Simulation summary

Formula & Symmetry & System & Theory & Result \\
\hline
PdCdLi$_{2}$ & Fm$\bar{3}$m & Sb on the Pd site (SbPd), 1 of 8 replaced & DFT-r2SCAN & a-axis length 6.267 Å; ⟨d⟩ from the doped site to its 8 NNs 2.766 Å; change in average atomic volume 3.109 % \\
PtCu3 & Pm-3m & - & DFT (LDA) & density of states N(E) averaged over approximately E$_{F}$ ± 0.4 eV 0.404 states/eV per atom \\
WRbKCl$_{6}$ & F$\bar{4}$3m & - & DFT-PBEsol & density of states N(E) averaged over approximately E$_{F}$ ± 0.4 eV 0.787 states/eV per atom; isotropic shear modulus μ (Hill approximation) 8.06 GPa; aggregate Young's modulus Y (VRH) 20.69 GPa; maximum phonon frequency at Γ (simulation cell) 352.6 cm-1; ν$_{H}$ 0.284; speed of sound (longitudinal, polycrystalline) 2.679 km/s \\
w-BN & P63mc & (10-10) surface, 6.6 Å film & DFT-PBEsol & E$_{surf}$ 0.37 J m-2 \\